Calculated properties

* gaseous MoCl5(NHMe2), name: pentachloro(dimethylamine)molybdenum: binary-encounter-Bethe (BEB) theory on Hartree-Fock orbitals with an ωB97M-V threshold (remark: not checked against measurements; its ionization threshold is unsure; Hartree-Fock's electronic state may differ from DFT's) maximum total electron-impact ionization cross section 26.4 Å², electron energy at the ionization cross section maximum 74 eV
* gaseous IrCp(CO)(N2), name: carbonyl(cyclopentadienyl)(dinitrogen)iridium: binary-encounter-Bethe (BEB) theory on Hartree-Fock orbitals with an ωB97M-V threshold (remark: not checked against measurements; Hartree-Fock's electronic state may differ from DFT's) maximum total electron-impact ionization cross section 21.4 Å², electron energy at the ionization cross section maximum 80 eV
* gaseous AlMe2(NCO), name: (isocyanato)dimethylaluminium: binary-encounter-Bethe (BEB) theory on Hartree-Fock orbitals with an ωB97M-V threshold (remark: not checked against measurements) maximum total electron-impact ionization cross section 12.5 Å², electron energy at the ionization cross section maximum 78 eV
* gaseous Hf(OH)2, name: dihydroxohafnium: binary-encounter-Bethe (BEB) theory on Hartree-Fock orbitals with an ωB97M-V threshold (remark: not checked against measurements; Hartree-Fock's electronic state may differ from DFT's) maximum total electron-impact ionization cross section 8.57 Å², electron energy at the ionization cross section maximum 70 eV
* gaseous IrH, name: iridium monohydride: binary-encounter-Bethe (BEB) theory on Hartree-Fock orbitals with an ωB97M-V threshold (remark: not checked against measurements; Hartree-Fock's electronic state may differ from DFT's) maximum total electron-impact ionization cross section 7.49 Å², electron energy at the ionization cross section maximum 64 eV
* gaseous C2F2, name: difluoroacetylene: binary-encounter-Bethe (BEB) theory on Hartree-Fock orbitals with an ωB97M-V threshold maximum total electron-impact ionization cross section 5.23 Å²
* gaseous CCl4, name: carbon tetrachloride: binary-encounter-Bethe (BEB) theory on Hartree-Fock orbitals with an ωB97M-V threshold maximum total electron-impact ionization cross section 13.8 Å²
* gaseous ZrCl2(OH)2, name: dichlorodihydroxozirconium: binary-encounter-Bethe (BEB) theory on Hartree-Fock orbitals with an ωB97M-V threshold (remark: not checked against measurements; Hartree-Fock's electronic state may differ from DFT's) maximum total electron-impact ionization cross section 13.1 Å², electron energy at the ionization cross section maximum 80 eV
* gaseous POCl3, name: phosphoryl chloride: binary-encounter-Bethe (BEB) theory on Hartree-Fock orbitals with an ωB97M-V threshold (remark: not checked against measurements) maximum total electron-impact ionization cross section 12.2 Å², electron energy at the ionization cross section maximum 79 eV
* gaseous TeH(SH), name: hydrido(sulfanyl)tellurium: binary-encounter-Bethe (BEB) theory on Hartree-Fock orbitals with an ωB97M-V threshold (remark: not checked against measurements) maximum total electron-impact ionization cross section 9.71 Å², electron energy at the ionization cross section maximum 56 eV
* gaseous RhS2, name: rhodium disulfide: binary-encounter-Bethe (BEB) theory on Hartree-Fock orbitals with an ωB97M-V threshold (remark: not checked against measurements; its ionization threshold is unsure; Hartree-Fock's electronic state may differ from DFT's; a ground state's spin is unsure; a species has a lower, rearranged form) maximum total electron-impact ionization cross section 11.7 Å², electron energy at the ionization cross section maximum 69 eV
* gaseous RhCp(CO), name: carbonyl(cyclopentadienyl)rhodium: binary-encounter-Bethe (BEB) theory on Hartree-Fock orbitals with an ωB97M-V threshold (remark: not checked against measurements; Hartree-Fock's electronic state may differ from DFT's; a ground state's spin is unsure) maximum total electron-impact ionization cross section 18.9 Å², electron energy at the ionization cross section maximum 79 eV
* gaseous TiClI, name: chloroiodotitanium: binary-encounter-Bethe (BEB) theory on Hartree-Fock orbitals with an ωB97M-V threshold (remark: not checked against measurements; Hartree-Fock's electronic state may differ from DFT's; may be too high, from the shift of the highest orbital) maximum total electron-impact ionization cross section 13.7 Å², electron energy at the ionization cross section maximum 55 eV
* gaseous Hf(OMe)4(PH3), name: tetramethoxo(phosphine)hafnium: binary-encounter-Bethe (BEB) theory on Hartree-Fock orbitals with an ωB97M-V threshold (remark: not checked against measurements; Hartree-Fock's electronic state may differ from DFT's) maximum total electron-impact ionization cross section 25.5 Å², electron energy at the ionization cross section maximum 82 eV
* gaseous MoCp2F, name: bis(cyclopentadienyl)fluoromolybdenum: binary-encounter-Bethe (BEB) theory on Hartree-Fock orbitals with an ωB97M-V threshold (remark: not checked against measurements; its ionization threshold is unsure; Hartree-Fock's electronic state may differ from DFT's) maximum total electron-impact ionization cross section 26.9 Å², electron energy at the ionization cross section maximum 78 eV
* gaseous GeCl3(SMe), name: trichloro(methanethiolato)germane: binary-encounter-Bethe (BEB) theory on Hartree-Fock orbitals with an ωB97M-V threshold (remark: not checked against measurements) maximum total electron-impact ionization cross section 17.7 Å², electron energy at the ionization cross section maximum 70 eV
* gaseous TeI2, name: tellurium diiodide: binary-encounter-Bethe (BEB) theory on Hartree-Fock orbitals with an ωB97M-V threshold (remark: not checked against measurements) maximum total electron-impact ionization cross section 15.6 Å², electron energy at the ionization cross section maximum 52 eV
* gaseous W(PH3), name: (phosphine)tungsten: binary-encounter-Bethe (BEB) theory on Hartree-Fock orbitals with an ωB97M-V threshold (remark: not checked against measurements; its ionization threshold is unsure; Hartree-Fock's electronic state may differ from DFT's; a ground state's spin is unsure) maximum total electron-impact ionization cross section 11.5 Å², electron energy at the ionization cross section maximum 54 eV
* gaseous InMe(iBu), name: isobutyl(methyl)indium: binary-encounter-Bethe (BEB) theory on Hartree-Fock orbitals with an ωB97M-V threshold (remark: not checked against measurements) maximum total electron-impact ionization cross section 18.3 Å², electron energy at the ionization cross section maximum 72 eV
* gaseous Nb(NMe2), name: (dimethylamido)niobium: binary-encounter-Bethe (BEB) theory on Hartree-Fock orbitals with an ωB97M-V threshold (remark: not checked against measurements; Hartree-Fock's electronic state may differ from DFT's) maximum total electron-impact ionization cross section 14.3 Å², electron energy at the ionization cross section maximum 66 eV
* gaseous LiBr, name: lithium bromide: binary-encounter-Bethe (BEB) theory on Hartree-Fock orbitals with an ωB97M-V threshold (remark: not checked against measurements) maximum total electron-impact ionization cross section 7.51 Å², electron energy at the ionization cross section maximum 49 eV
* gaseous AlHPh, name: hydrido(phenyl)aluminium: binary-encounter-Bethe (BEB) theory on Hartree-Fock orbitals with an ωB97M-V threshold (remark: not checked against measurements) maximum total electron-impact ionization cross section 16.4 Å², electron energy at the ionization cross section maximum 67 eV
* gaseous ZnMe(OEt), name: ethoxo(methyl)zinc: binary-encounter-Bethe (BEB) theory on Hartree-Fock orbitals with an ωB97M-V threshold (remark: not checked against measurements) maximum total electron-impact ionization cross section 13.0 Å², electron energy at the ionization cross section maximum 81 eV
* gaseous Mo(iPrCp), name: (isopropylcyclopentadienyl)molybdenum: binary-encounter-Bethe (BEB) theory on Hartree-Fock orbitals with an ωB97M-V threshold (remark: not checked against measurements; Hartree-Fock's electronic state may differ from DFT's) maximum total electron-impact ionization cross section 24.1 Å², electron energy at the ionization cross section maximum 70 eV